Simulation summary

crystal; space group; system; functional; frequency below which phonons contribute 50% of κL [cm⁻¹]; frequency below which phonons contribute 90% of κL [cm⁻¹]
AgO8W2Y; C2/m; 300 K; r2SCAN; 59; 404
AgCu2PS4; I-42m; 300 K; r2SCAN; 42; 92
Ba2IrO6Yb; Fm-3m; 600 K; r2SCAN; 75; 191
Ca2O4Pt; Cmmm; 600 K; r2SCAN; 96; 222
MnInCr4S8; F-43m; at 300 K; r2SCAN; 52; 145
CrCsO7P2; P21/c; 300 K; r²SCAN+U; 62; 325
Cr2VMoO6; R3; at 600 K; r²SCAN+U; 90; 245
ordered Sr0.75Ca0.25Se; Cmmm; 300 K; r²SCAN+rVV10; 62; 116
half-Heusler CoSnV; F-43m; 600 K; r2SCAN; 85; 227
BaMgSnSb2; Cmc21; at 300 K; r²SCAN+rVV10; 32; 76
ordered Ba0.5Ca0.5CO3; P21/m; 300 K; r2SCAN; 47; 206
GaHo3S6; Cmc21; 600 K; r2SCAN; 38; 87
CaO4Ru; I41/amd; 300 K; r2SCAN; 58; 178
praseodymium scandate; Pnma; 300 K; r2SCAN; 57; 230
iridium trifluoride; R-3c; 600 K; r2SCAN; 71; 134
wurtzite zinc(II) selenide; -; 300 K; r2SCAN; 48; 103
Ba3Cu3Sc4O12; I4/mcm; at 600 K; r2SCAN; 54; 334
F10RbSm3; Fm-3m; 300 K; r2SCAN; 45; 118
strontium disulfide; I4/mcm; 300 K; r2SCAN; 71; 141
brannerite-type magnesium metavanadate; -; 600 K; r2SCAN; 135; 743
calcium zirconium sulfide; Pnma; 600 K; r2SCAN; 61; 189
Ag2MnInSe4; I-4; at 300 K; r²SCAN+rVV10; 20; 76
AcOCl; P4/nmm; at 300 K; r2SCAN; 66; 329
B20 RuGe; P213; at 600 K; r2SCAN; 73; 186